Calculated properties

LaRh3 [R-3m] (r2SCAN structure) was studied in LAK + Boltzmann transport with a constant mean free path (remark: the same calculation in r2SCAN missed its lab check), where its apparent carrier density from the size of the mean Hall coefficient at 295 K equals 11.8 ×10²² cm⁻³ and its Hall mobility at 295 K per nm of mean free path equals 0.447 cm²/(V s). tetragonal BaNi2Ge2 [I4/mmm] (after r2SCAN structural relaxation) was studied in r2SCAN + Boltzmann transport with a constant mean free path (remark: this method missed its lab check; so anisotropic that a polycrystal's value can lie far from the mean), where its apparent carrier density from the size of the mean Hall coefficient at 295 K equals 4.58 ×10²² cm⁻³ and its Hall mobility at 295 K per nm of mean free path equals 0.999 cm²/(V s). hexagonal LaIr3B2 [P6/mmm] (after r2SCAN structural relaxation) was studied in LAK + Boltzmann transport with a constant mean free path (remark: the same calculation in r2SCAN missed its lab check; so anisotropic that a polycrystal's value can lie far from the mean), where its apparent carrier density from the size of the mean Hall coefficient at 295 K equals 2.40 ×10²² cm⁻³ and its Hall mobility at 295 K per nm of mean free path equals 1.34 cm²/(V s). Within r2SCAN + Boltzmann transport with a constant mean free path, Pd2Ga [Pnma] (r2SCAN structure, axes b < a < c) (remark: this method missed its lab check; the bands' parts of the mean Hall coefficient nearly cancel, so unequal scattering could change even its sign) is found to have an apparent carrier density from the size of the mean Hall coefficient at 295 K of 8.82 ×10²² cm⁻³ and a Hall mobility at 295 K per nm of mean free path of 0.547 cm²/(V s). orthorhombic Pd3Bi [Pmma] (r2SCAN-relaxed structure, c < b < a) was studied in r2SCAN+SOC + Boltzmann transport with a constant mean free path (remark: the same calculation in r2SCAN missed its lab check), where its apparent carrier density from the size of the mean Hall coefficient at 295 K equals 3.35 ×10²² cm⁻³ and its Hall mobility at 295 K per nm of mean free path equals 0.915 cm²/(V s). Within r2SCAN+SOC + Boltzmann transport with a constant mean free path, NbGe2 [P6222] (r2SCAN structure) (remark: the same calculation in r2SCAN missed its lab check) is found to have an apparent carrier density from the size of the mean Hall coefficient at 295 K of 2.41 ×10²² cm⁻³ and a Hall mobility at 295 K per nm of mean free path of 1.45 cm²/(V s). cubic CaSn3 [Pm-3m] (after r2SCAN structural relaxation) was studied in LAK + Boltzmann transport with a constant mean free path (remark: the same calculation in r2SCAN missed its lab check; the lattice has imaginary phonons at 295 K in one or more functionals), where its apparent carrier density from the size of the mean Hall coefficient at 295 K equals 2.17 ×10²² cm⁻³ and its Hall mobility at 295 K per nm of mean free path equals 1.58 cm²/(V s). HfRhSn [P-62c] (r2SCAN structure) was studied in r2SCAN + Boltzmann transport with a constant mean free path (remark: this method missed its lab check; so anisotropic that a polycrystal's value can lie far from the mean), where its apparent carrier density from the size of the mean Hall coefficient at 295 K equals 0.466 ×10²² cm⁻³ and its Hall mobility at 295 K per nm of mean free path equals 3.68 cm²/(V s). Nb4NiSi [P4/mcc] (r2SCAN structure) was studied in PBEsol + Boltzmann transport with a constant mean free path (remark: the same calculation in r2SCAN missed its lab check; so anisotropic that a polycrystal's value can lie far from the mean), where its apparent carrier density from the size of the mean Hall coefficient at 295 K equals 1.92 ×10²² cm⁻³ and its Hall mobility at 295 K per nm of mean free path equals 2.14 cm²/(V s). Within LAK + Boltzmann transport with a constant mean free path, tetragonal SrPd2Ge2 [I4/mmm] (after r2SCAN structural relaxation) (remark: the same calculation in r2SCAN missed its lab check) is found to have an apparent carrier density from the size of the mean Hall coefficient at 295 K of 15.0 ×10²² cm⁻³ and a Hall mobility at 295 K per nm of mean free path of 0.371 cm²/(V s). Within r2SCAN + Boltzmann transport with a constant mean free path, BaIr2In9 [P6/mmm] (r2SCAN structure) (remark: this method missed its lab check) is found to have an apparent carrier density from the size of the mean Hall coefficient at 295 K of 0.546 ×10²² cm⁻³ and a Hall mobility at 295 K per nm of mean free path of 2.65 cm²/(V s). Within PBEsol + Boltzmann transport with a constant mean free path, trigonal Li5In4 [P-3m1] (after r2SCAN structural relaxation) (remark: the same calculation in r2SCAN missed its lab check) is found to have an apparent carrier density from the size of the mean Hall coefficient at 295 K of 0.788 ×10²² cm⁻³ and a Hall mobility at 295 K per nm of mean free path of 3.35 cm²/(V s). tetragonal Hf2Pd2In [P4/mbm] (after r2SCAN structural relaxation) was studied in r2SCAN+SOC + Boltzmann transport with a constant mean free path (remark: the same calculation in r2SCAN missed its lab check; so anisotropic that a polycrystal's value can lie far from the mean), where its apparent carrier density from the size of the mean Hall coefficient at 295 K equals 2.62 ×10²² cm⁻³ and its Hall mobility at 295 K per nm of mean free path equals 1.43 cm²/(V s). Rh8Zn5B4 [Cmmm] (r2SCAN structure, axes c < a < b) was studied in r2SCAN+SOC + Boltzmann transport with a constant mean free path (remark: the same calculation in r2SCAN missed its lab check; so anisotropic that a polycrystal's value can lie far from the mean), where its apparent carrier density from the size of the mean Hall coefficient at 295 K equals 4.23 ×10²² cm⁻³ and its Hall mobility at 295 K per nm of mean free path equals 0.777 cm²/(V s). Within r2SCAN + Boltzmann transport with a constant mean free path, Cu2Cd Laves phase [P6_3/mmc] (after r2SCAN structural relaxation) (remark: this method missed its lab check; the bands' parts of the mean Hall coefficient nearly cancel, so unequal scattering could change even its sign) is found to have an apparent carrier density from the size of the mean Hall coefficient at 295 K of 9.62 ×10²² cm⁻³ and a Hall mobility at 295 K per nm of mean free path of 0.683 cm²/(V s). MnP-type molybdenum monoarsenide (DFT-r2SCAN optimised structure, b_0 < a_0 < c_0) was studied in HSE06 + Boltzmann transport with a constant mean free path (remark: the same calculation in r2SCAN missed its lab check), where its apparent carrier density from the size of the mean Hall coefficient at 295 K equals 1.64 ×10²² cm⁻³ and its Hall mobility at 295 K per nm of mean free path equals 1.81 cm²/(V s). Within PBEsol + Boltzmann transport with a constant mean free path, hexagonal Rh5B4 [P6_3/mmc] (after r2SCAN structural relaxation) (remark: the same calculation in r2SCAN missed its lab check) is found to have an apparent carrier density from the size of the mean Hall coefficient at 295 K of 2.47 ×10²² cm⁻³ and a Hall mobility at 295 K per nm of mean free path of 1.62 cm²/(V s). orthorhombic CaPdIn [Pnma] (DFT-r2SCAN optimised structure, b_0 < a_0 < c_0) was studied in r2SCAN + Boltzmann transport with a constant mean free path (remark: this method missed its lab check; so anisotropic that a polycrystal's value can lie far from the mean), where its apparent carrier density from the size of the mean Hall coefficient at 295 K equals 3.10 ×10²² cm⁻³ and its Hall mobility at 295 K per nm of mean free path equals 1.20 cm²/(V s). Within r2SCAN + Boltzmann transport with a constant mean free path, CaCu5 [P6/mmm] (r2SCAN structure) (remark: this method missed its lab check) is found to have an apparent carrier density from the size of the mean Hall coefficient at 295 K of 4.23 ×10²² cm⁻³ and a Hall mobility at 295 K per nm of mean free path of 1.52 cm²/(V s). tetragonal calcium nickel nitride (CaNiN) [P4_2/mmc] (after r2SCAN structural relaxation) was studied in LAK + Boltzmann transport with a constant mean free path (remark: the same calculation in r2SCAN missed its lab check; so anisotropic that a polycrystal's value can lie far from the mean; numerically unsure, as it hardly conducts in one direction), where its apparent carrier density from the size of the mean Hall coefficient at 295 K equals 3.11 ×10²² cm⁻³. Within LAK + Boltzmann transport with a constant mean free path, ZrIr [Cmcm] (r2SCAN structure, axes a < c < b) (remark: the same calculation in r2SCAN missed its lab check; so anisotropic that a polycrystal's value can lie far from the mean) is found to have an apparent carrier density from the size of the mean Hall coefficient at 295 K of 1.15 ×10²² cm⁻³ and a Hall mobility at 295 K per nm of mean free path of 3.11 cm²/(V s). Zr5Sn4 [P63/mcm] (r2SCAN structure) was studied in r2SCAN + Boltzmann transport with a constant mean free path (remark: this method missed its lab check; the bands' parts of the mean Hall coefficient nearly cancel, so unequal scattering could change even its sign; so anisotropic that a polycrystal's value can lie far from the mean), where its apparent carrier density from the size of the mean Hall coefficient at 295 K equals 1.80 ×10²² cm⁻³ and its Hall mobility at 295 K per nm of mean free path equals 1.47 cm²/(V s). cubic ScIr3B [Pm-3m] (after r2SCAN structural relaxation) was studied in LAK + Boltzmann transport with a constant mean free path (remark: the same calculation in r2SCAN missed its lab check), where its apparent carrier density from the size of the mean Hall coefficient at 295 K equals 18.9 ×10²² cm⁻³ and its Hall mobility at 295 K per nm of mean free path equals 0.232 cm²/(V s). LaPdSn [Pnma] (r2SCAN structure, axes b < a < c) was studied in LAK + Boltzmann transport with a constant mean free path (remark: the same calculation in r2SCAN missed its lab check), where its apparent carrier density from the size of the mean Hall coefficient at 295 K equals 3.36 ×10²² cm⁻³ and its Hall mobility at 295 K per nm of mean free path equals 0.905 cm²/(V s). Within PBEsol + Boltzmann transport with a constant mean free path, tetragonal Hf2Ga [I4/mcm] (after r2SCAN structural relaxation) (remark: the same calculation in r2SCAN missed its lab check) is found to have an apparent carrier density from the size of the mean Hall coefficient at 295 K of 2.57 ×10²² cm⁻³ and a Hall mobility at 295 K per nm of mean free path of 2.06 cm²/(V s). Within HSE06 + Boltzmann transport with a constant mean free path, cubic Sc3PbC [Pm-3m] (after r2SCAN structural relaxation) (remark: the same calculation in r2SCAN missed its lab check) is found to have an apparent carrier density from the size of the mean Hall coefficient at 295 K of 1.50 ×10²² cm⁻³ and a Hall mobility at 295 K per nm of mean free path of 2.08 cm²/(V s). cubic Sc2Ni [Fd-3m] (after r2SCAN structural relaxation) was studied in PBEsol + Boltzmann transport with a constant mean free path (remark: the same calculation in r2SCAN missed its lab check), where its apparent carrier density from the size of the mean Hall coefficient at 295 K equals 1.55 ×10²² cm⁻³ and its Hall mobility at 295 K per nm of mean free path equals 0.581 cm²/(V s). rhombohedral nickel carbide (Ni3C) [R-3c] (after r2SCAN structural relaxation) was studied in r2SCAN + Boltzmann transport with a constant mean free path (remark: this method missed its lab check; the bands' parts of the mean Hall coefficient nearly cancel, so unequal scattering could change even its sign), where its apparent carrier density from the size of the mean Hall coefficient at 295 K equals 19.5 ×10²² cm⁻³ and its Hall mobility at 295 K per nm of mean free path equals 0.300 cm²/(V s). orthorhombic Ca2Pd2Ag [Immm] (r2SCAN-optimized geometry with lattice parameters a < b < c) was studied in r2SCAN + Boltzmann transport with a constant mean free path (remark: this method missed its lab check), where its apparent carrier density from the size of the mean Hall coefficient at 295 K equals 1.96 ×10²² cm⁻³ and its Hall mobility at 295 K per nm of mean free path equals 1.84 cm²/(V s). BaPtAs2 [Cmcm] (r2SCAN structure, axes c < a < b) was studied in HSE06 + Boltzmann transport with a constant mean free path (remark: the same calculation in r2SCAN missed its lab check; so anisotropic that a polycrystal's value can lie far from the mean), where its apparent carrier density from the size of the mean Hall coefficient at 295 K equals 2.21 ×10²² cm⁻³ and its Hall mobility at 295 K per nm of mean free path equals 1.25 cm²/(V s). AlB2-type titanium diboride [P6/mmm] (after r2SCAN structural relaxation) was studied in PBEsol + Boltzmann transport with a constant mean free path (remark: the same calculation in r2SCAN missed its lab check), where its apparent carrier density from the size of the mean Hall coefficient at 295 K equals 0.304 ×10²² cm⁻³ and its Hall mobility at 295 K per nm of mean free path equals 8.97 cm²/(V s). monoclinic AgBi6S9 [C2/m] (DFT-r2SCAN optimised structure, b_0 < a_0 < c_0) was studied in r2SCAN + Boltzmann transport with a constant mean free path (remark: this method missed its lab check; without dispersion, so weakly bound layers or chains may lie too far apart; so anisotropic that a polycrystal's value can lie far from the mean; numerically unsure, as it hardly conducts in one direction), where its apparent carrier density from the size of the mean Hall coefficient at 295 K equals 0.0839 ×10²² cm⁻³.